We ran scalar-relativistic r2SCAN on a two-atom system of uncharged Hf and Tl in free space (spin treatment: unrestricted, state: lowest found) and found that its ⟨S²⟩ at 1 Å is 3.76, its ⟨S²⟩ at 1.1 Å is 8.76, its ⟨S²⟩ at 1.2 Å is 8.76, its ⟨S²⟩ at 1.3 Å is 8.76, its ⟨S²⟩ at 1.4 Å is 8.76 and its ⟨S²⟩ at 1.5 Å is 8.76.